Calculations on Rh_Si in silicon carbodiimide nitride in Aea2 with DD-RSH-CAM yield a distance from the Rh atom to its nearest neighbour, C (charge -4) of 1.99 Å, a displacement of the Rh atom from the lattice site (charge -4) of 1.11 Å, a distance from the Rh atom to its nearest neighbour, C (charge -5) of 1.91 Å and a displacement of the Rh atom from the lattice site (charge -5) of 1.32 Å.